Computed values

Li3CuCl4 in R3m by PET-MAD-S 1.6+D3(BJ) (machine-learned potential) -> lowest zone-center optical phonon frequency (negative if imaginary) 36.74 cm-1
SrCaLa2CoTe2O12 in R3 by MACE-MPA-0 (machine-learned potential) -> lowest zone-center optical phonon frequency (negative if imaginary) 87.35 cm-1
Mg7S5SeTe in R3m by MACE-MPA-0 (machine-learned potential) -> lowest zone-center optical phonon frequency (negative if imaginary) 47.47 cm-1
Ca2NbO4 in I4/mmm by SevenNet-0 (machine-learned potential) -> lowest zone-center optical phonon frequency (negative if imaginary) -88.28 cm-1